First-principles data

Crystal & Case & Functional & Remark & Oxygen-17 quadrupolar coupling C_Q [MHz] \\
\hline
underdense amorphous InGaZnO4 of density 5.24 g/cm³ & O atom (bonded to 2 In and 1 Zn; 1.68 Å from the defect) at interstitial H (charge -1; as a hydroxyl; nearest metals Ga at 2.5 Å, In at 2.6 Å, Zn at 2.8 Å, In at 3.0 Å and In at 3.1 Å) & HSE06 on r2SCAN geometries & such values missed their lab check; a learned potential made the glass; metals trap two of the electrons, and in HSE06 such forms are almost never as stable as charge +1 & 3.45 \\